CuAlI4 (I-4); r2SCAN+rVV10; mass density 4.68 g/cm^3; energy relative to competing phases -24 meV/atom; cohesive energy of the solid 2.86 eV atom⁻¹